Calculated properties

* YBiTe (P4/nmm): r2SCAN+rVV10 (remark: metallic, and in good metals electrons carry most of the heat) bulk over shear modulus 1.82, longitudinal sound speed 3.71 km/s, transverse sound speed 2.09 km/s, mean sound speed 2.32 km/s, Debye temperature 224 K, minimum lattice thermal conductivity 0.46 W/(m K)
* rhombohedral Ba<sub>3</sub>Sc<sub>4</sub>O<sub>9</sub> (R-3m): r²SCAN bulk over shear modulus 1.93, longitudinal sound speed 6.46 km/s, transverse sound speed 3.58 km/s, mean sound speed 3.98 km/s, Debye temperature 488 K, minimum lattice thermal conductivity 1.3 W/(m K)
* orthorhombic CuMgGeO<sub>4</sub> (Imma): r²SCAN bulk over shear modulus 2.53, longitudinal sound speed 7.11 km/s, transverse sound speed 3.62 km/s, mean sound speed 4.05 km/s, Debye temperature 553 K, minimum lattice thermal conductivity 1.7 W/(m K)
* tetragonal YFe<sub>2</sub>P<sub>2</sub> (I4/mmm): r²SCAN (remark: metallic, and in good metals electrons carry most of the heat) bulk over shear modulus 0.95, longitudinal sound speed 6.42 km/s, transverse sound speed 4.25 km/s, mean sound speed 4.65 km/s, Debye temperature 575 K, minimum lattice thermal conductivity 1.4 W/(m K)
* C14 HoOs<sub>2</sub>: r²SCAN (remark: metallic, and in good metals electrons carry most of the heat) bulk over shear modulus 4.66, longitudinal sound speed 4.17 km/s, transverse sound speed 1.70 km/s, mean sound speed 1.93 km/s, Debye temperature 220 K, minimum lattice thermal conductivity 0.62 W/(m K)
* YMn3Al9 (C2/m, No. 12): r²SCAN (remark: metallic, and in good metals electrons carry most of the heat) bulk over shear modulus 1.30, longitudinal sound speed 6.83 km/s, transverse sound speed 4.21 km/s, mean sound speed 4.64 km/s, Debye temperature 551 K, minimum lattice thermal conductivity 1.3 W/(m K)
* orthorhombic Y<sub>2</sub>SbSe (Pmmn): r2SCAN+rVV10 (remark: metallic, and in good metals electrons carry most of the heat) bulk over shear modulus 1.67, longitudinal sound speed 4.75 km/s, transverse sound speed 2.74 km/s, mean sound speed 3.04 km/s, Debye temperature 304 K, minimum lattice thermal conductivity 0.64 W/(m K)
* cubic GaV<sub>4</sub>Te<sub>4</sub>Se<sub>4</sub> (F-43m): r²SCAN bulk over shear modulus 1.60, longitudinal sound speed 4.03 km/s, transverse sound speed 2.35 km/s, mean sound speed 2.61 km/s, Debye temperature 270 K, minimum lattice thermal conductivity 0.59 W/(m K)
* hexagonal Ni<sub>2</sub>HfGa (P6<sub>3</sub>/mmc): r²SCAN (remark: metallic, and in good metals electrons carry most of the heat) bulk over shear modulus 2.24, longitudinal sound speed 5.08 km/s, transverse sound speed 2.69 km/s, mean sound speed 3.01 km/s, Debye temperature 370 K, minimum lattice thermal conductivity 1.0 W/(m K)
* orthorhombic Ba<sub>4</sub>SnSbO (Cmcm): r2SCAN+rVV10 (remark: metallic, and in good metals electrons carry most of the heat) bulk over shear modulus 2.03, longitudinal sound speed 3.24 km/s, transverse sound speed 1.77 km/s, mean sound speed 1.97 km/s, Debye temperature 177 K, minimum lattice thermal conductivity 0.34 W/(m K)
* trigonal Fe<sub>2</sub>Co<sub>3</sub>Ga (P-3m1): r²SCAN (remark: metallic, and in good metals electrons carry most of the heat) bulk over shear modulus 1.85, longitudinal sound speed 6.43 km/s, transverse sound speed 3.60 km/s, mean sound speed 4.01 km/s, Debye temperature 530 K, minimum lattice thermal conductivity 1.5 W/(m K)
* cubic Pd<sub>6</sub>Ag<sub>2</sub>P (Fm-3m): r²SCAN (remark: metallic, and in good metals electrons carry most of the heat) bulk over shear modulus 5.41, longitudinal sound speed 4.26 km/s, transverse sound speed 1.64 km/s, mean sound speed 1.86 km/s, Debye temperature 220 K, minimum lattice thermal conductivity 0.66 W/(m K)
* BaZnAs2 (I4/mmm): r2SCAN+rVV10 (remark: metallic, and in good metals electrons carry most of the heat) bulk over shear modulus 1.52, longitudinal sound speed 4.18 km/s, transverse sound speed 2.48 km/s, mean sound speed 2.74 km/s, Debye temperature 281 K, minimum lattice thermal conductivity 0.60 W/(m K)
* tetragonal BaPdF<sub>4</sub> (I4/mcm): r²SCAN bulk over shear modulus 4.46, longitudinal sound speed 3.96 km/s, transverse sound speed 1.64 km/s, mean sound speed 1.86 km/s, Debye temperature 214 K, minimum lattice thermal conductivity 0.60 W/(m K)
* tetragonal MnPt<sub>2</sub>Cu (P4/mmm): r²SCAN (remark: metallic, and in good metals electrons carry most of the heat) bulk over shear modulus 2.41, longitudinal sound speed 4.50 km/s, transverse sound speed 2.33 km/s, mean sound speed 2.60 km/s, Debye temperature 321 K, minimum lattice thermal conductivity 0.87 W/(m K)
* Ti3RhPdIn3 (P-6): r²SCAN (remark: metallic, and in good metals electrons carry most of the heat) bulk over shear modulus 2.35, longitudinal sound speed 4.90 km/s, transverse sound speed 2.55 km/s, mean sound speed 2.86 km/s, Debye temperature 325 K, minimum lattice thermal conductivity 0.81 W/(m K)
* monoclinic La<sub>7</sub>Pd<sub>17</sub>P<sub>12</sub> (C2/m): r²SCAN (remark: metallic, and in good metals electrons carry most of the heat) bulk over shear modulus 2.69, longitudinal sound speed 4.93 km/s, transverse sound speed 2.46 km/s, mean sound speed 2.76 km/s, Debye temperature 314 K, minimum lattice thermal conductivity 0.80 W/(m K)
* hexagonal Sc<sub>2</sub>(SO<sub>3</sub>)<sub>3</sub> (P6<sub>3</sub>/m): r²SCAN bulk over shear modulus 1.40, longitudinal sound speed 3.70 km/s, transverse sound speed 2.24 km/s, mean sound speed 2.47 km/s, Debye temperature 296 K, minimum lattice thermal conductivity 0.74 W/(m K)
* monoclinic Y<sub>6</sub>AuSe<sub>2</sub>S<sub>3</sub> (C2/m): r²SCAN (remark: metallic, and in good metals electrons carry most of the heat) bulk over shear modulus 1.73, longitudinal sound speed 4.92 km/s, transverse sound speed 2.81 km/s, mean sound speed 3.13 km/s, Debye temperature 328 K, minimum lattice thermal conductivity 0.73 W/(m K)
* monoclinic La<sub>2</sub>Ru<sub>2</sub>Zn<sub>2</sub>C (C2/m): r²SCAN (remark: metallic, and in good metals electrons carry most of the heat) bulk over shear modulus 2.65, longitudinal sound speed 4.08 km/s, transverse sound speed 2.04 km/s, mean sound speed 2.29 km/s, Debye temperature 255 K, minimum lattice thermal conductivity 0.63 W/(m K)
* monoclinic Sc<sub>5</sub>O<sub>2</sub> (C2/c): r²SCAN (remark: metallic, and in good metals electrons carry most of the heat) bulk over shear modulus 1.59, longitudinal sound speed 7.19 km/s, transverse sound speed 4.21 km/s, mean sound speed 4.66 km/s, Debye temperature 543 K, minimum lattice thermal conductivity 1.3 W/(m K)
* β-CrAsO<sub>4</sub>: r2SCAN+U bulk over shear modulus 1.63, longitudinal sound speed 6.49 km/s, transverse sound speed 3.77 km/s, mean sound speed 4.18 km/s, Debye temperature 556 K, minimum lattice thermal conductivity 1.6 W/(m K)
* tetragonal MnAl<sub>2</sub> (I4<sub>1</sub>/amd): r²SCAN (remark: metallic, and in good metals electrons carry most of the heat) bulk over shear modulus 1.29, longitudinal sound speed 6.76 km/s, transverse sound speed 4.17 km/s, mean sound speed 4.60 km/s, Debye temperature 566 K, minimum lattice thermal conductivity 1.4 W/(m K)
* monoclinic Hg<sub>3</sub>Te<sub>2</sub>IBr (C2/m): r2SCAN+rVV10 bulk over shear modulus 2.66, longitudinal sound speed 2.13 km/s, transverse sound speed 1.06 km/s, mean sound speed 1.19 km/s, Debye temperature 111 K, minimum lattice thermal conductivity 0.23 W/(m K)
* triclinic C<sub>10</sub>H<sub>18</sub>O<sub>4</sub>Pb (P-1): r2SCAN+rVV10 bulk over shear modulus 2.08, longitudinal sound speed 3.11 km/s, transverse sound speed 1.68 km/s, mean sound speed 1.88 km/s, Debye temperature 271 K, minimum lattice thermal conductivity 0.85 W/(m K)
* orthorhombic TaVIrPt (Pmmm): r²SCAN (remark: metallic, and in good metals electrons carry most of the heat) bulk over shear modulus 1.90, longitudinal sound speed 5.09 km/s, transverse sound speed 2.83 km/s, mean sound speed 3.15 km/s, Debye temperature 380 K, minimum lattice thermal conductivity 0.98 W/(m K)
* hexagonal SrZnGe (P6<sub>3</sub>/mmc): r²SCAN (remark: metallic, and in good metals electrons carry most of the heat) bulk over shear modulus 1.33, longitudinal sound speed 4.50 km/s, transverse sound speed 2.76 km/s, mean sound speed 3.05 km/s, Debye temperature 312 K, minimum lattice thermal conductivity 0.66 W/(m K)
* La2IrAgAu (P4/nmm): r²SCAN (remark: metallic, and in good metals electrons carry most of the heat) bulk over shear modulus 2.93, longitudinal sound speed 3.23 km/s, transverse sound speed 1.56 km/s, mean sound speed 1.76 km/s, Debye temperature 178 K, minimum lattice thermal conductivity 0.41 W/(m K)
* trigonal LaRhPdSn (P-3m1): r²SCAN (remark: metallic, and in good metals electrons carry most of the heat) bulk over shear modulus 2.63, longitudinal sound speed 3.75 km/s, transverse sound speed 1.88 km/s, mean sound speed 2.11 km/s, Debye temperature 225 K, minimum lattice thermal conductivity 0.54 W/(m K)
* hexagonal La<sub>3</sub>PdIn<sub>5</sub> (P-62m): r²SCAN (remark: metallic, and in good metals electrons carry most of the heat) bulk over shear modulus 1.70, longitudinal sound speed 3.84 km/s, transverse sound speed 2.20 km/s, mean sound speed 2.45 km/s, Debye temperature 243 K, minimum lattice thermal conductivity 0.51 W/(m K)
* ZnSc2Te4 (Fd-3m): r2SCAN+rVV10 bulk over shear modulus 2.45, longitudinal sound speed 3.93 km/s, transverse sound speed 2.02 km/s, mean sound speed 2.26 km/s, Debye temperature 218 K, minimum lattice thermal conductivity 0.46 W/(m K)
* Sr2HfNbO6 (P4/mmm, No. 123): r²SCAN (remark: metallic, and in good metals electrons carry most of the heat) bulk over shear modulus 1.89, longitudinal sound speed 6.80 km/s, transverse sound speed 3.79 km/s, mean sound speed 4.22 km/s, Debye temperature 526 K, minimum lattice thermal conductivity 1.4 W/(m K)